L12 Pt3Ag (Pm-3m) was studied in GGA-PBEsol, where its average DOS within approximately ±0.4 eV of the Fermi level equals 0.888 states/eV per atom.
In substituting for Ga (next to 6 Ga, 6 Pd and 1 Pt) in PtPd3Ga4 (R3) (1 in 16) was studied in GGA-PBEsol, where its average DOS within approximately ±0.4 eV of the Fermi level equals 0.264 states/eV per atom.
Neutral interstitial carbon in cubic Ir7 Ta1 (Fm-3m, cubic) (calculated in a cell of 32 atoms) was studied in HSE, where its average DOS within approximately ±0.4 eV of the Fermi level equals 0.525 states/eV per atom.
Within GGA-PBEsol, a potassium substitutional on strontium in tetragonal Ca2 Cu2 Sr1 (P4/mbm, tetragonal) (1 out of 6) is found to have an average DOS within approximately ±0.4 eV of the Fermi level of 0.694 states/eV per atom.
Se substituting for S (next to 2 Nb and 1 Ta) in a sheet of HfTaNb2S8 (1 in 24) was studied in r²SCAN, where its average DOS within approximately ±0.4 eV of the Fermi level equals 0.369 states/eV per atom.
Within vdW-DF-C09, an indium substitutional on aluminum in tetragonal Al4 Cu1 Pd2 (P4/mmm, tetragonal) (1 out of 16) is found to have an average DOS within approximately ±0.4 eV of the Fermi level of 0.299 states/eV per atom.
Ni substituting for Zn (next to 1 Pd and 2 Zn) in Ba3Pd2Zn4 (C2/m) (1 in 12) was studied in r²SCAN, where its average DOS within approximately ±0.4 eV of the Fermi level equals 0.582 states/eV per atom.
A zinc substitutional on platinum (site 1 of 4) in tetragonal In2 Pt9 W1 (P4/mmm, tetragonal) (11.1% Zn substitution) was studied in HSE12s, where its average DOS within approximately ±0.4 eV of the Fermi level equals 0.487 states/eV per atom.
tetragonal Ba1 Nb7 O9 (P4/mmm, tetragonal) was studied in optPBE-vdW, where its average DOS within approximately ±0.4 eV of the Fermi level equals 0.275 states/eV per atom.
Within HSE, a neutral vacant oxygen site (next to 1 Mo and 2 Nb) in tetragonal Mo1 Nb1 O4 (I-4m2, tetragonal) (calculated in a cell of 30 atoms) is found to have an average DOS within approximately ±0.4 eV of the Fermi level of 0.170 states/eV per atom.
Within GGA-PBEsol, Na substituting for Ca (site 1 of 2) in Ca2Al3Si4 (P21) (1 in 8) is found to have an average DOS within approximately ±0.4 eV of the Fermi level of 0.352 states/eV per atom.
An aluminum substitutional on gold in A15 V3Au (1 out of 8) was studied in MS1, where its average DOS within approximately ±0.4 eV of the Fermi level equals 1.154 states/eV per atom.
An indium substitutional on tin in cubic Sn1 Ti3 (Pm-3n, cubic) (1 out of 8) was studied in r²SCAN, where its average DOS within approximately ±0.4 eV of the Fermi level equals 1.419 states/eV per atom.
Within r²SCAN, a europium substitutional on calcium in tetragonal Bi1 Ca1 Pd6 (P4/mmm, tetragonal) (1 out of 4) is found to have an average DOS within approximately ±0.4 eV of the Fermi level of 0.608 states/eV per atom, a degree of spin polarisation around E_F of 27.45 %, a total spin magnetic moment of the cell of 6.621 μB and a max. atomic spin moment m_s of 6.290 μB.
Li substituting for Ag in EuAg4In8 (C2/m) (1 in 8) was studied in r²SCAN, where its average DOS within approximately ±0.4 eV of the Fermi level equals 0.447 states/eV per atom, its degree of spin polarisation around E_F equals 28.04 %, its total spin magnetic moment of the cell equals 14.13 μB and its max. atomic spin moment m_s equals 6.978 μB.
Within r²SCAN, Si substituting for Ge (site 2 of 2) in BaCaRh2Ge2 (P4mm) (1 in 8) is found to have an average DOS within approximately ±0.4 eV of the Fermi level of 0.481 states/eV per atom.
Within GGA-PBEsol, a neutral Pd vacancy in RhPd2In4 (I4/mmm) (28-atom cell) is found to have an average DOS within approximately ±0.4 eV of the Fermi level of 0.495 states/eV per atom.
tetragonal Au4 Hf1 Mg3 (P4/mmm, tetragonal) was studied in HSE, where its average DOS within approximately ±0.4 eV of the Fermi level equals 0.381 states/eV per atom.
Within r²SCAN, a gold substitutional on ruthenium (site 5 of 5) in monoclinic Ir1 Ru1 (Cm, monoclinic) (1 out of 15) is found to have an average DOS within approximately ±0.4 eV of the Fermi level of 0.937 states/eV per atom.
A chromium substitutional on vanadium (site 2 of 3) in rhombohedral Ni3 Ru1 Si5 V3 (R3m, rhombohedral) (1 out of 9) was studied in r2SCAN+rVV10, where its average DOS within approximately ±0.4 eV of the Fermi level equals 0.475 states/eV per atom, its degree of spin polarisation around E_F equals 16.55 %, its total spin magnetic moment of the cell equals 8.107 μB and its max. atomic spin moment m_s equals 2.996 μB.
Within HSE, monoclinic Ca1 P1 Pt3 (C2/m, monoclinic) is found to have an average DOS within approximately ±0.4 eV of the Fermi level of 0.333 states/eV per atom.
Within GGA-PBEsol, Y substituting for W in D019 WIr3 (P63/mmc) (16.7% Y) is found to have an average DOS within approximately ±0.4 eV of the Fermi level of 0.474 states/eV per atom.
A neutral N interstitial in Ca2PtAu (Fm-3m) (32-atom cell) was studied in DFT-LDA, where its average DOS within approximately ±0.4 eV of the Fermi level equals 0.409 states/eV per atom.
Nb3Si5C8 (P3m1) was studied in HSEsol, where its average DOS within approximately ±0.4 eV of the Fermi level equals 0.251 states/eV per atom.